First-principles data

bare (110) face of tungsten, reaction EtI → C2H4* + I* + H* (in which further bonds part too; EtI = iodoethane), supercell area of 1.13 nm²; r2SCAN+rVV10 (remark: a structure isn't fully relaxed); Bader net atomic charge of the reacting W at the saddle point: 0.06 e; Bader net atomic charge of the reacting C at the saddle point: -0.10 e; Bader net atomic charge of the reacting I at the saddle point: -0.30 e